Calculated properties

TiWHf$_{2}$O$_{8}$ [C2, monoclinic], neutral Hf vacancy, periodic cell with 36 atoms
functional: r²SCAN
total spin magnetic moment of the cell: 0.006 μ_B

huanzalaite (WMgO$_{4}$), Bi-on-Mg substitution, 1 out of 4
functional: AM05
total spin magnetic moment of the cell: 0.970 μ_B
maximum spin magnetic moment on a single atom: 0.278 μ_B

LiNbO3-type TiMgO$_{3}$ [R3c, rhombohedral], Sc-on-Ti substitution, 1 out of 8
functional: DFT-LDA
total spin magnetic moment of the cell: 0.952 μ_B
maximum spin magnetic moment on a single atom: 0.133 μ_B

R-phase FeBiO$_{3}$, Cr-on-Fe substitution, 1 out of 6
functional: GGA-PBEsol
total spin magnetic moment of the cell: 2 μ_B
maximum spin magnetic moment on a single atom: 3.591 μ_B